PBEsol predicts that RbLiPbCl$_6$ [P312, No. 149] (remark: doubtful) has a hole mass (harmonic mean over directions) of 2.596 m_e. r2SCAN gives potassium pentafluoromanganate(III) [P4/mmm, No. 123] (remark: not the ground state; doubtful) a hole mass (harmonic mean over directions) of 1.545 m_e. rVV10 gives a sheet of WMoS$_3$Se [C2/m, No. 12] (number of layers: 1) (remark: doubtful) a hole mass (harmonic mean over directions) of 0.534 m_e. r2SCAN predicts that Cu$_4$Al$_4$Te$_3$SeS$_4$ [P1, No. 1] (remark: doubtful) has a hole mass (harmonic mean over directions) of 0.590 m_e. PBEsol predicts that SrLa$_2$SnO$_6$ [R3, No. 146] (remark: doubtful) has a hole mass (harmonic mean over directions) of 2.481 m_e. PBEsol predicts that Mg$_2$Cd$_4$Se$_2$S$_3$Te [Cm, No. 8] has a hole mass (harmonic mean over directions) of 0.374 m_e and an energy of mixing from Mg2Cd4Se5Te and Mg2Cd4S5Te in the Cm structure of -2.427 meV/atom. TASK gives KHgTlTe [F$\bar{4}$3m, No. 216] a hole mass (harmonic mean over directions) of 1.702 m_e. PBEsol gives SrAuP [P213] a hole mass (harmonic mean over directions) of 0.615 m_e, a shear modulus (Hill average) of 20.48 GPa, a Young's modulus (Hill average) of 55.38 GPa, an elastic constant C11 of 80.95 GPa and an elastic constant C12 of 53.19 GPa. r2SCAN predicts that In$_2$Al$_3$As$_5$ [Cm, No. 8] has a hole mass (harmonic mean over directions) of 0.210 m_e. TASK predicts that CZTS [I$\bar{4}$2m, No. 121] has a hole mass (harmonic mean over directions) of 0.384 m_e. MVS predicts that K$_2$MgZrSeS$_3$ [Pm, No. 6] (remark: doubtful) has a hole mass (harmonic mean over directions) of 0.830 m_e. r2SCAN predicts that BaSrCu$_2$O$_8$ [P1, No. 1] (remark: doubtful: two programs disagree under PBEsol) has a hole mass (harmonic mean over directions) of 2.789 m_e. PBEsol gives Na$_3$WO$_3$F$_3$ [R3, No. 146] (remark: doubtful) a hole mass (harmonic mean over directions) of 9.160 m_e. optPBE-vdW predicts that LaCrCl$_3$F$_3$ [Fmm2, No. 42] (remark: doubtful) has a hole mass (harmonic mean over directions) of 4.277 m_e. PBEsol gives LiAl$_5$S$_4$Se$_4$ [P$\bar{4}$2m, No. 111] a hole mass (harmonic mean over directions) of 1.352 m_e. LDA gives a sheet of Hf$_2$SSe$_3$ [P2$_1$/m, No. 11] (number of layers: 1) a hole mass (harmonic mean over directions) of 0.174 m_e. PBEsol predicts that AgAlSe2 [Pna21] has a hole mass (harmonic mean over directions) of 0.382 m_e. r2SCAN gives Ag$_4$ZnCdSi$_2$S$_4$Se$_4$ [P1, No. 1] a hole mass (harmonic mean over directions) of 0.961 m_e and an energy of mixing from Ag2ZnSiS2Se2 and Ag2CdSiS2Se2 in the C2 structure of 4.493 meV/atom. r²SCAN+D3(BJ) gives Sn$_2$PtS$_5$Se [Cm, No. 8] (remark: doubtful) a hole mass (harmonic mean over directions) of 0.726 m_e. PBEsol+D3 predicts that a sheet of 1T-tin disulfide (number of layers: 1) has a hole mass (harmonic mean over directions) of 0.435 m_e. rVV10 predicts that Sn$_5$S$_8$Se$_2$ [C2/m, No. 12] (remark: doubtful) has a hole mass (harmonic mean over directions) of 0.918 m_e. r²SCAN+rVV10 predicts that Be$_2$Zn$_3$SSe$_4$ [I$\bar{4}$m2, No. 119] has a hole mass (harmonic mean over directions) of 0.386 m_e. LDA gives CdZn2SSe2 [I-4m2] a hole mass (harmonic mean over directions) of 0.222 m_e. HSE06 predicts that Al$_7$BSb$_8$ [Imm2, No. 44] has a hole mass (harmonic mean over directions) of 0.259 m_e and an energy of mixing from AlSb and BSb in the P42/mnm structure of 68.97 meV/atom.